Within DFT-r2SCAN, Ni3HgIn2 (space group P6/mmm) is found to have a shear modulus of 48 GPa and a Young's modulus of 127 GPa.
CsPaAs2 (space group P63/mmc) was studied in DFT-r2SCAN, where its shear modulus equals 22 GPa and its Young's modulus equals 56 GPa.
MgSO3 (magnesium sulphite) (space group R-3) was studied in DFT-r2SCAN, where its shear modulus equals 40 GPa and its Young's modulus equals 102 GPa.
Zr2N2Te (space group P63/mmc) was studied in DFT-r2SCAN, where its shear modulus equals 66 GPa and its Young's modulus equals 171 GPa.
Within DFT-r2SCAN, NaMg4Ta9Zn2B24 (space group P6/mmm) is found to have a shear modulus of 49 GPa and a Young's modulus of 124 GPa.
Within DFT-r2SCAN, Ni3W7O20 (space group C2/m) is found to have a shear modulus of 116 GPa and a Young's modulus of 301 GPa.
Within r2SCAN+rVV10, Zr2Te7 (space group P-31m) is found to have a shear modulus of 18 GPa and a Young's modulus of 45 GPa.
Within DFT-PBEsol, Ti2Nb2C3As (space group P63/mmc) is found to have a shear modulus of 142 GPa and a Young's modulus of 356 GPa.